Computed values

When Cr incorporated on the Si sublattice (Cr$_{Si}$) in quartz (silicon dioxide) (P3$_2$21, No. 154) (charge -1, spin 3/2, about C2 symmetry, nucleus: O with 2 Si at 1.61 to 1.63 Å, 4.4 Å from the atom with the most spin, mean of 2 alike) is calculated with DFT-HSE06, the ¹⁷O isotropic hyperfine coupling constant is -0.57 MHz, the oxygen-17 anisotropic hyperfine constant b, defined by A∥ = a + 2b is -0.20 MHz, the ¹⁷O quadrupolar coupling constant C$_Q$ is -4.99 MHz, the quadrupolar asymmetry parameter η$_Q$ is 0.33, the net spin within the atom's Voronoi cell is 0.002 electrons and the atomic p spin population ρ$_p$ (PAW sphere) is 0.001 electrons. When interstitial O paired with interstitial O (O$_{i}$–O$_{i}$) in m-hafnia (charge +1, spin 1/2, about C1 symmetry, nucleus: O with 1 O at 1.46 Å and 3 Hf at 2.17 to 2.29 Å, part of the defect, 4.71 Å from the atom with the most spin) is calculated with DD-PBE0 on HSE06 geometries, the ¹⁷O isotropic hyperfine coupling constant is 0.09 MHz, the oxygen-17 anisotropic hyperfine constant b, defined by A∥ = a + 2b is -0.07 MHz, the ¹⁷O quadrupolar coupling constant C$_Q$ is -17.8 MHz and the net spin within the atom's Voronoi cell is 0.000 electrons.